Calculated properties

TASK run on (001) ordered Sc0.75In0.25N surface (space group No. 59), 12.7 Å film finished: EA = 3.84 eV
r²SCAN+rVV10 run on gamma-nickel orthosilicate, Cl(O) defect, 1 in 16 finished: calculated widest DOS gap near the Fermi level E_F = 1.859 eV, calculated gap between the highest occupied and lowest unoccupied levels = 0.000 eV